(110)-oriented tetragonal strontium carbide surface, 5.8 Å film / r²SCAN+D3(BJ) / ionization potential 4.83 eV
BaF4Pd (I4/mcm, No. 140), neutral H interstitial defect, 24-atom cell / PW91 / theoretical widest gap near the Fermi level 1.796 eV / theoretical gap between filled and empty levels 0.326 eV